Simulation summary

DD-PBE0 on HSE06 geometries run on zincblende gallium(III) arsenide (F-43m, no. 216), As_i, charge 0, spin 1/2, about Cs symmetry, nucleus: As with 4 Ga at 2.43 to 2.48 Å, 4.63 Å from the atom with the most spin, mean of 2 alike (remark: the sign means little, as η is near 1) finished: CQ(⁷⁵As) = 7.50 MHz